compound  symmetry  theory  result
YBO2Te  Cmc2_1, no. 36  r2SCAN  conduction-band Fröhlich electron–phonon coupling constant 2.66; electron polaron stabilization energy 107 meV; electron polaron effective mass 2.1 m0; Fröhlich α (holes) 2.02; stabilisation energy of the hole polaron 85 meV; polaron mass for holes 1.1 m0
LiIO3  P63  r2SCAN  lithium phonon band centre 336 cm^-1; iodine phonon band centre 195 cm^-1; oxygen phonon band centre 409 cm^-1